| crystal | space group | method | polycrystalline shear modulus in the Voigt-Reuss-Hill approximation [GPa] | VRH Young's modulus [GPa] | Poisson's ratio (Voigt–Reuss–Hill average) | polycrystalline longitudinal sound velocity [km/s] | transverse wave speed cT in a polycrystalline solid [km/s] | θD from elastic constants [K] |
|---|---|---|---|---|---|---|---|---|
| Ag5Pt | Pmmm | MACE-MPA-0 (machine-learned potential) | 32.88 | 88.90 | 0.352 | 3.515 | 1.680 | 216.9 |